DFT results

Within r2SCAN meta-GGA, an extra Y atom in amorphous Ti42Si8N50 (relaxed from the largest voids, mean over sites) (remark: this method missed its lab check; a learned potential made the glass; a lower path may be missing; the glass settled further at some sites; single hops understate the barrier to diffusion) is found to have a lowest hopping barrier (single jump) of 2.20 eV and a dissolution energy at the saddle point of the lowest-barrier hop, relative to bulk Y of 0.60 eV.

Within r2SCAN meta-GGA, interstitial Re in amorphous Ta39Al14N47 (relaxation started from the biggest holes in the network, averaged over sites) (remark: this method missed its lab check; a learned potential made the glass; some hops end in hardly any well; single hops understate the barrier to diffusion) is found to have a lowest hopping barrier (single jump) of 1.37 eV and a dissolution energy at the saddle point of the lowest-barrier hop, relative to bulk Re of 3.81 eV.

Within r2SCAN meta-GGA, an extra Li atom in amorphous Hf41Si11N48 (relaxed from the largest voids, mean over sites) (remark: this method missed its lab check; a learned potential made the glass; single hops understate the barrier to diffusion) is found to have a lowest hopping barrier (single jump) of 1.34 eV and a dissolution energy at the saddle point of the lowest-barrier hop, relative to bulk Li of 0.90 eV.

interstitial Pt in amorphous Ti38B25N37 (relaxation started from the biggest holes in the network, averaged over sites) was studied in PBEsol on r2SCAN geometries (remark: the same calculation in r2SCAN missed its lab check; a learned potential made the glass; other atoms move most in some hops; some hops don't start from their lowest state; single hops understate the barrier to diffusion), where its lowest hopping barrier (single jump) equals 1.26 eV and its dissolution energy at the saddle point of the lowest-barrier hop, relative to bulk Pt equals 1.65 eV.

Within RPBE on r2SCAN geometries, an extra Li atom in amorphous ZrB2 (relaxed from the largest voids, mean over sites) (remark: the same calculation in r2SCAN missed its lab check; a learned potential made the glass; single hops understate the barrier to diffusion) is found to have a lowest hopping barrier (single jump) of 1.73 eV and a dissolution energy at the saddle point of the lowest-barrier hop, relative to bulk Li of 2.05 eV.

interstitial Ge in amorphous Ta39Al14N47 (relaxation started from the biggest holes in the network, averaged over sites) was studied in PBEsol on r2SCAN geometries (remark: the same calculation in r2SCAN missed its lab check; a learned potential made the glass; other atoms move most in some hops; some hops don't start from their lowest state; single hops understate the barrier to diffusion), where its lowest hopping barrier (single jump) equals 1.02 eV and its dissolution energy at the saddle point of the lowest-barrier hop, relative to bulk Ge equals 2.90 eV.

Within r2SCAN meta-GGA, interstitial Ga in amorphous ZrB2 (relaxation started from the biggest holes in the network, averaged over sites) (remark: this method missed its lab check; a learned potential made the glass; single hops understate the barrier to diffusion) is found to have a lowest hopping barrier (single jump) of 1.68 eV and a dissolution energy at the saddle point of the lowest-barrier hop, relative to bulk Ga of 2.38 eV.

Within r2SCAN meta-GGA, interstitial Ti in amorphous Ta39Al14N47 (relaxation started from the biggest holes in the network, averaged over sites) (remark: this method missed its lab check; a learned potential made the glass; some hops end in hardly any well; single hops understate the barrier to diffusion) is found to have a lowest hopping barrier (single jump) of 1.53 eV and a dissolution energy at the saddle point of the lowest-barrier hop, relative to bulk Ti of 1.48 eV.

Within r2SCAN meta-GGA, an extra Au atom in amorphous Ni55W45 (relaxed from the largest voids, mean over sites) (remark: this method missed its lab check; a learned potential made the glass; other atoms move most in some hops; single hops understate the barrier to diffusion) is found to have a lowest hopping barrier (single jump) of 2.13 eV.

an extra V atom in amorphous W39Si23N38 (relaxed from the largest voids, mean over sites) was studied in r2SCAN meta-GGA (remark: this method missed its lab check; a learned potential made the glass; the glass settled further at some sites; single hops understate the barrier to diffusion), where its lowest hopping barrier (single jump) equals 1.60 eV and its dissolution energy at the saddle point of the lowest-barrier hop, relative to bulk V equals 0.81 eV.

Within r2SCAN meta-GGA, interstitial K in amorphous Ta4N (relaxation started from the biggest holes in the network, averaged over sites) (remark: this method missed its lab check; a learned potential made the glass; some hops end in hardly any well; single hops understate the barrier to diffusion) is found to have a lowest hopping barrier (single jump) of 2.00 eV and a dissolution energy at the saddle point of the lowest-barrier hop, relative to bulk K of 6.79 eV.

interstitial Pt in amorphous TaC (relaxation started from the biggest holes in the network, averaged over sites) was studied in RPBE on r2SCAN geometries (remark: the same calculation in r2SCAN missed its lab check; a learned potential made the glass; the glass settled further at some sites; some hops end in hardly any well; single hops understate the barrier to diffusion), where its lowest hopping barrier (single jump) equals 1.74 eV and its dissolution energy at the saddle point of the lowest-barrier hop, relative to bulk Pt equals 1.24 eV.

interstitial Pt in amorphous TaB2 (relaxation started from the biggest holes in the network, averaged over sites) was studied in PBEsol on r2SCAN geometries (remark: the same calculation in r2SCAN missed its lab check; a learned potential made the glass; some hops end in hardly any well; single hops understate the barrier to diffusion), where its lowest hopping barrier (single jump) equals 2.04 eV and its dissolution energy at the saddle point of the lowest-barrier hop, relative to bulk Pt equals 2.30 eV.

an extra Sn atom in amorphous MoN (relaxed from the largest voids, mean over sites) was studied in r2SCAN meta-GGA (remark: this method missed its lab check; a learned potential made the glass; other atoms move most in some hops; some hops don't start from their lowest state; single hops understate the barrier to diffusion), where its lowest hopping barrier (single jump) equals 1.89 eV and its dissolution energy at the saddle point of the lowest-barrier hop, relative to bulk Sn equals 3.40 eV.

interstitial Pd in amorphous Ta4N (relaxation started from the biggest holes in the network, averaged over sites) was studied in RPBE on r2SCAN geometries (remark: the same calculation in r2SCAN missed its lab check; a learned potential made the glass; single hops understate the barrier to diffusion), where its lowest hopping barrier (single jump) equals 1.93 eV and its dissolution energy at the saddle point of the lowest-barrier hop, relative to bulk Pd equals 1.36 eV.

an extra Ta atom in amorphous Ir45Ta55 (relaxed from the largest voids, mean over sites) was studied in PBEsol on r2SCAN geometries (remark: the same calculation in r2SCAN missed its lab check; a learned potential made the glass; other atoms move most in some hops; single hops understate the barrier to diffusion), where its lowest hopping barrier (single jump) equals 1.55 eV.

Within r2SCAN meta-GGA, interstitial Sn in amorphous Ta4N (relaxation started from the biggest holes in the network, averaged over sites) (remark: this method missed its lab check; a learned potential made the glass; single hops understate the barrier to diffusion) is found to have a lowest hopping barrier (single jump) of 2.29 eV and a dissolution energy at the saddle point of the lowest-barrier hop, relative to bulk Sn of 2.34 eV.

interstitial Sb in amorphous Ru50Zr50 (relaxation started from the biggest holes in the network, averaged over sites) was studied in PBEsol on r2SCAN geometries (remark: the same calculation in r2SCAN missed its lab check; a learned potential made the glass; single hops understate the barrier to diffusion), where its lowest hopping barrier (single jump) equals 1.23 eV.

Within PBEsol on r2SCAN geometries, interstitial In in amorphous Ti47N33O20 (relaxation started from the biggest holes in the network, averaged over sites) (remark: the same calculation in r2SCAN missed its lab check; a learned potential made the glass; the glass settled further at some sites; a lower path may be missing; single hops understate the barrier to diffusion) is found to have a lowest hopping barrier (single jump) of 1.65 eV and a dissolution energy at the saddle point of the lowest-barrier hop, relative to bulk In of 2.86 eV.

an extra In atom in amorphous TaC (relaxed from the largest voids, mean over sites) was studied in RPBE on r2SCAN geometries (remark: the same calculation in r2SCAN missed its lab check; a learned potential made the glass; the glass settled further at some sites; other atoms move most in some hops; some hops don't start from their lowest state; single hops understate the barrier to diffusion), where its lowest hopping barrier (single jump) equals 1.61 eV and its dissolution energy at the saddle point of the lowest-barrier hop, relative to bulk In equals 2.95 eV.

interstitial Sn in amorphous Ni50Ta50 (relaxation started from the biggest holes in the network, averaged over sites) was studied in r2SCAN meta-GGA (remark: this method missed its lab check; a learned potential made the glass; some hops end in hardly any well; single hops understate the barrier to diffusion), where its lowest hopping barrier (single jump) equals 1.68 eV.

Within r2SCAN meta-GGA, interstitial Hf in amorphous Ni55W45 (relaxation started from the biggest holes in the network, averaged over sites) (remark: this method missed its lab check; a learned potential made the glass; single hops understate the barrier to diffusion) is found to have a lowest hopping barrier (single jump) of 2.82 eV.

interstitial Mg in amorphous Ni50Zr50 (relaxation started from the biggest holes in the network, averaged over sites) was studied in r2SCAN meta-GGA (remark: this method missed its lab check; a learned potential made the glass; single hops understate the barrier to diffusion), where its lowest hopping barrier (single jump) equals 1.18 eV.

Within RPBE on r2SCAN geometries, interstitial Ga in amorphous TaB2 (relaxation started from the biggest holes in the network, averaged over sites) (remark: the same calculation in r2SCAN missed its lab check; a learned potential made the glass; other atoms move most in some hops; single hops understate the barrier to diffusion) is found to have a lowest hopping barrier (single jump) of 2.28 eV.

Within r2SCAN meta-GGA, interstitial Zr in amorphous Ru50Ti50 (relaxation started from the biggest holes in the network, averaged over sites) (remark: this method missed its lab check; a learned potential made the glass; single hops understate the barrier to diffusion) is found to have a lowest hopping barrier (single jump) of 1.31 eV.

interstitial Na in amorphous NbN (relaxation started from the biggest holes in the network, averaged over sites) was studied in RPBE on r2SCAN geometries (remark: the same calculation in r2SCAN missed its lab check; a learned potential made the glass; the glass settled further at some sites; single hops understate the barrier to diffusion), where its lowest hopping barrier (single jump) equals 1.60 eV.